DFT results

Within HSE06 hybrid DFT, GaIrNbLi in F-43m is found to have a theoretical band gap of 1.03 eV.
YIn2ScN4 in Pmm2 was studied in r2SCAN meta-GGA, where its theoretical band gap equals 1.21 eV.
Within revM11, CdGeGa2O5 in P3m1 is found to have a theoretical band gap of 6.66 eV.
PbSnHg2Se4 in R3m was studied in HSE06 hybrid DFT, where its theoretical band gap equals 0.00 eV.